Computed values

When an In atom (bonded to 5 O; 2.91 Å from the defect) at an O vacancy (charge 0; the missing O was bonded to 1 In and 3 Zn; nearest metals In at 1.9 Å, Zn at 2.0 Å, Zn at 2.3 Å, Zn at 2.4 Å and In at 2.9 Å) in non-crystalline In-Zn oxide of metal composition In:Zn = 1:1 is calculated with LAK on r²SCAN geometries (remark: such values missed their lab check, which had only other elements; a learned potential made the glass; it may ionize in a larger cell), the C_Q(¹¹⁵In) is 290 MHz.

We ran r2SCAN on an In atom (bonded to 5 O; to 6 O without the defect; 3.64 Å from the defect) at interstitial H (charge -1; as a hydroxyl; nearest metals In at 2.6 Å, In at 2.7 Å, In at 2.7 Å, In at 3.0 Å and In at 3.1 Å) in amorphous In-Zn oxide (In:Zn = 5:1) (remark: such values missed their lab check, which had only other elements; a learned potential made the glass; it may ionize in a larger cell; metals trap two of the electrons, and in HSE06 such forms are almost never as stable as charge +1; includes a lasting rearrangement of the glass) and found that its C_Q(¹¹⁵In) is 192 MHz and its quadrupolar asymmetry parameter η_Q is 0.47.

When an In atom (bonded to 4 O and 1 H; to 6 O without the defect; 1.82 Å from the defect) at an O vacancy with one H 3.4 Å away (charge -1; as H on metal; the missing O was bonded to 3 In and 1 Zn; the metals nearest to the vacant site are Ga at 1.6 Å, In at 1.7 Å, In at 2.4 Å, Zn at 3.0 Å and In at 3.6 Å) in non-crystalline In–Ga–Zn oxide with [In]:[Ga]:[Zn] = 2:1:1 is calculated with HSE06 on r²SCAN geometries (remark: such values missed their lab check, which had only other elements; a learned potential made the glass; metals trap two of the electrons, and in HSE06 such forms are almost never as stable as charge +1), the C_Q(¹¹⁵In) is -149 MHz.

When an In atom (neighbours O at 2.02, 2.27, 2.27 and 2.30 Å; H at 1.77 Å; nearest metal In at 3.01 Å; 1.77 Å from the defect) at an O vacancy holding one H (charge -1; as H on metal; the missing O was bonded to 3 In and 1 Zn; nearest metals In at 1.8 Å, In at 2.3 Å, Zn at 2.7 Å, In at 3.7 Å and In at 3.8 Å) in amorphous In-Zn oxide (In:Zn = 2:1) is calculated with LAK on r²SCAN geometries (remark: such values missed their lab check, which had only other elements; a learned potential made the glass; it may ionize in a larger cell; metals trap two of the electrons, and in HSE06 such forms are almost never as stable as charge +1), the C_Q(¹¹⁵In) is -431 MHz and the quadrupolar asymmetry parameter η_Q is 0.29.

We ran r2SCAN on an In atom (bonded to 4 O and 1 H; to 4 O without the defect; 1.87 Å from the defect) at an O vacancy holding two H (charge +2; as one H on metal and a hydroxyl; the missing O was bonded to 2 In and 1 Ga; nearest metals Ga at 1.8 Å, In at 2.1 Å, In at 2.5 Å, Ga at 2.9 Å and Zn at 3.1 Å) in non-crystalline In–Ga–Zn oxide with [In]:[Ga]:[Zn] = 2:3:1 (remark: such values missed their lab check, which had only other elements; a learned potential made the glass) and found that its C_Q(¹¹⁵In) is -393 MHz and its quadrupolar asymmetry parameter η_Q is 0.15.

We ran LAK on r²SCAN geometries on an In atom (bonded to 6 O; to 5 O without the defect; 3.77 Å from the defect) at interstitial H (charge -1; as H on metal; nearest metals Ga at 1.8 Å, In at 1.9 Å, Ga at 2.8 Å, Ga at 3.0 Å and Zn at 3.2 Å) in non-crystalline In–Ga–Zn oxide with [In]:[Ga]:[Zn] = 1:4:1 (remark: such values missed their lab check, which had only other elements; a learned potential made the glass; usually not the lowest form at this charge) and found that its C_Q(¹¹⁵In) is 422 MHz.

We ran HSE06 on r²SCAN geometries on an In atom (neighbours O at 2.14, 2.17, 2.23, 2.26 and 2.35 Å; H at 1.85 Å; nearest metal Zn at 3.11 Å; 1.85 Å from the defect) at interstitial H (charge -1; as H on metal; nearest metals In at 1.8 Å, In at 2.0 Å, Ga at 3.2 Å, Zn at 3.3 Å and Ga at 3.5 Å) in non-crystalline In–Ga–Zn oxide with [In]:[Ga]:[Zn] = 3:1:1 (remark: such values missed their lab check, which had only other elements; a learned potential made the glass; usually not the lowest form at this charge) and found that its C_Q(¹¹⁵In) is 134 MHz and its quadrupolar asymmetry parameter η_Q is 0.86.

When an In atom (bonded to 5 O; to 6 O without the defect; 2.35 Å from the defect) at an O vacancy holding one H (charge -1; as H on metal; the missing O was bonded to 2 In and 1 Ga; nearest metals Ga at 1.9 Å, In at 2.1 Å, In at 2.3 Å, In at 3.2 Å and Ga at 3.3 Å) in non-crystalline In-Ga oxide of metal composition In:Ga = 2:1 is calculated with r2SCAN (remark: such values missed their lab check, which had only other elements; a learned potential made the glass; metals trap two of the electrons, and in HSE06 such forms are almost never as stable as charge +1), the C_Q(¹¹⁵In) is 187 MHz and the quadrupolar asymmetry parameter η_Q is 0.88.

We ran HSE06 on r²SCAN geometries on an In atom (bonded to 5 O; 3.97 Å from the defect) at interstitial H (charge -1; as a hydroxyl; nearest metals Ga at 2.4 Å, In at 2.8 Å, In at 3.0 Å, In at 3.2 Å and Ga at 3.2 Å) in amorphous In-Ga-Zn oxide (In:Ga:Zn = 3:2:1) (remark: such values missed their lab check, which had only other elements; a learned potential made the glass; it may ionize in a larger cell; metals trap two of the electrons, and in HSE06 such forms are almost never as stable as charge +1; includes a lasting rearrangement of the glass) and found that its C_Q(¹¹⁵In) is 232 MHz.

We ran LAK on r²SCAN geometries on an In atom (bonded to 6 O; 3.87 Å from the defect) at interstitial H (charge -1; as H on metal; nearest metals Zn at 1.6 Å, Zn at 1.8 Å, Zn at 2.2 Å, Zn at 3.3 Å and Zn at 3.3 Å) in amorphous In-Zn oxide (In:Zn = 1:5) (remark: such values missed their lab check, which had only other elements; a learned potential made the glass; usually not the lowest form at this charge; includes a lasting rearrangement of the glass) and found that its C_Q(¹¹⁵In) is 104 MHz.

When an In atom (bonded to 5 O; 2.91 Å from the defect) at an O vacancy holding one H (charge -1; as H on metal; the missing O was bonded to 3 In; nearest metals In at 1.7 Å, In at 1.8 Å, In at 2.2 Å, Zn at 3.1 Å and In at 3.2 Å) in glassy InGaZnO4 is calculated with HSE06 on r²SCAN geometries (remark: such values missed their lab check, which had only other elements; a learned potential made the glass; it may ionize in a larger cell; metals trap two of the electrons, and in HSE06 such forms are almost never as stable as charge +1), the C_Q(¹¹⁵In) is -239 MHz.

We ran HSE06 on r²SCAN geometries on an In atom (bonded to 6 O; 3.77 Å from the defect) at an O vacancy (charge 0; the missing O was bonded to 1 In and 2 Zn; nearest metals In at 1.3 Å, Zn at 1.7 Å, Zn at 2.7 Å, Zn at 2.8 Å and Zn at 3.2 Å) in non-crystalline In–Ga–Zn oxide with [In]:[Ga]:[Zn] = 5:1:6 (remark: such values missed their lab check, which had only other elements; a learned potential made the glass; includes a lasting rearrangement of the glass) and found that its C_Q(¹¹⁵In) is 129 MHz.

When an In atom (bonded to 6 O at 2.08 to 2.33 Å) in non-crystalline In-Ga oxide of metal composition In:Ga = 1:5 (quenched sample no. 5, free of defects) is calculated with r2SCAN (remark: such values missed their lab check, which had only other elements; a learned potential made the glass), the C_Q(¹¹⁵In) is -162 MHz and the quadrupolar asymmetry parameter η_Q is 0.33.

When an In atom (bonded to 5 O at 2.11 to 2.34 Å) in non-crystalline In-Ga oxide of metal composition In:Ga = 1:2 (quenched sample no. 6, free of defects) is calculated with r2SCAN (remark: such values missed their lab check, which had only other elements; a learned potential made the glass), the C_Q(¹¹⁵In) is 224 MHz and the quadrupolar asymmetry parameter η_Q is 0.86.

We ran HSE06 on r²SCAN geometries on an In atom (with a share of the trapped electrons; neighbours O at 2.11 and 2.16 Å; nearest metal Ga at 3.18 Å; 2.97 Å from the defect) at interstitial H (charge -1; as a hydroxyl; nearest metals Ga at 2.3 Å, Zn at 2.4 Å, In at 3.0 Å, Ga at 3.1 Å and In at 3.1 Å) in non-crystalline In–Ga–Zn oxide with [In]:[Ga]:[Zn] = 1:1:2 (remark: such values missed their lab check, which had only other elements; a learned potential made the glass; it may ionize in a larger cell; metals trap two of the electrons, and in HSE06 such forms are almost never as stable as charge +1; the sign means little, as η is near 1) and found that its C_Q(¹¹⁵In) is 438 MHz and its quadrupolar asymmetry parameter η_Q is 0.95.

We ran HSE06 on r²SCAN geometries on an In atom (bonded to 4 O; to 5 O without the defect; 2.14 Å from the defect) at an O vacancy (charge 0; the missing O was bonded to 1 In, 1 Ga and 2 Zn; nearest metals Ga at 1.6 Å, Zn at 1.7 Å, In at 2.1 Å, Zn at 2.6 Å and Ga at 3.3 Å) in non-crystalline In–Ga–Zn oxide with [In]:[Ga]:[Zn] = 1:1:4 (remark: such values missed their lab check, which had only other elements; a learned potential made the glass) and found that its C_Q(¹¹⁵In) is 234 MHz.

When an In atom (bonded to 4 O; to 5 O without the defect; 3.50 Å from the defect) at interstitial H (charge +1; as a hydroxyl; nearest metals In at 2.5 Å, In at 2.5 Å, In at 2.6 Å, In at 2.7 Å and In at 3.5 Å) in non-crystalline In-Zn oxide of metal composition In:Zn = 1:2 is calculated with LAK on r²SCAN geometries (remark: such values missed their lab check, which had only other elements; a learned potential made the glass; includes a lasting rearrangement of the glass), the C_Q(¹¹⁵In) is -306 MHz.

When an In atom (neighbours O at 2.18, 2.18, 2.19 and 2.22 Å; H at 1.89 and 2.10 Å; nearest metal Zn at 3.00 Å; 1.89 Å from the defect) at an O vacancy holding two H (charge 0; as two H on metals; the missing O was bonded to 3 In and 1 Zn; nearest metals In at 2.0 Å, Zn at 2.1 Å, In at 2.2 Å, In at 2.3 Å and Zn at 3.6 Å) in non-crystalline In–Ga–Zn oxide with [In]:[Ga]:[Zn] = 2:1:2 is calculated with HSE06 on r²SCAN geometries (remark: such values missed their lab check, which had only other elements; a learned potential made the glass), the C_Q(¹¹⁵In) is -177 MHz and the quadrupolar asymmetry parameter η_Q is 0.84.

When an In atom (bonded to 6 O at 2.19 to 2.37 Å) in non-crystalline In-Ga oxide of metal composition In:Ga = 3:1 (quenched sample no. 6, free of defects) is calculated with r2SCAN (remark: such values missed their lab check, which had only other elements; a learned potential made the glass), the C_Q(¹¹⁵In) is 171 MHz and the quadrupolar asymmetry parameter η_Q is 0.69.

When an In atom (bonded to 6 O at 2.12 to 2.33 Å) in non-crystalline In-Ga oxide of metal composition In:Ga = 1:1 (quenched sample no. 6, free of defects) is calculated with r2SCAN (remark: such values missed their lab check, which had only other elements; a learned potential made the glass; the sign means little, as η is near 1), the C_Q(¹¹⁵In) is -154 MHz and the quadrupolar asymmetry parameter η_Q is 1.

We ran HSE06 on r²SCAN geometries on an In atom (bonded to 5 O; to 6 O without the defect; 2.96 Å from the defect) at interstitial H (charge -1; as a hydroxyl; nearest metals In at 2.3 Å, Zn at 2.4 Å, In at 2.5 Å, In at 2.7 Å and In at 2.9 Å) in amorphous In-Ga-Zn oxide (In:Ga:Zn = 10:1:1) (remark: such values missed their lab check, which had only other elements; a learned potential made the glass; it may ionize in a larger cell; metals trap two of the electrons, and in HSE06 such forms are almost never as stable as charge +1; includes a lasting rearrangement of the glass) and found that its C_Q(¹¹⁵In) is 137 MHz.

We ran r2SCAN on an In atom (with a share of the trapped electrons; neighbours O at 2.11, 2.18 and 2.20 Å; nearest metal In at 2.77 Å; 2.84 Å from the defect) at interstitial H (charge -1; as a hydroxyl; nearest metals Ga at 2.5 Å, Ga at 2.5 Å, In at 2.6 Å, In at 2.7 Å and In at 2.8 Å) in amorphous In-Ga-Zn oxide (In:Ga:Zn = 4:1:1) (remark: such values missed their lab check, which had only other elements; a learned potential made the glass; the structure isn't a minimum in HSE06; metals trap two of the electrons, and in HSE06 such forms are almost never as stable as charge +1) and found that its C_Q(¹¹⁵In) is 291 MHz and its quadrupolar asymmetry parameter η_Q is 0.37.

We ran LAK on r²SCAN geometries on an In atom (bonded to 6 O; 3.67 Å from the defect) at interstitial H (charge -1; as H on metal; nearest metals Zn at 1.7 Å, In at 1.9 Å, Zn at 2.9 Å, Zn at 3.4 Å and Ga at 3.5 Å) in amorphous In-Ga-Zn oxide (In:Ga:Zn = 2:1:3) (remark: such values missed their lab check, which had only other elements; a learned potential made the glass; usually not the lowest form at this charge; includes a lasting rearrangement of the glass) and found that its C_Q(¹¹⁵In) is -115 MHz.

We ran r2SCAN on an In atom (bonded to 5 O; 2.97 Å from the defect) at interstitial H (charge +1; as a hydroxyl; nearest metals Ga at 2.5 Å, Zn at 2.6 Å, In at 3.0 Å, Zn at 3.0 Å and Zn at 3.1 Å) in non-crystalline In–Ga–Zn oxide with [In]:[Ga]:[Zn] = 1:3:6 (remark: such values missed their lab check, which had only other elements; a learned potential made the glass) and found that its C_Q(¹¹⁵In) is 461 MHz and its quadrupolar asymmetry parameter η_Q is 0.28.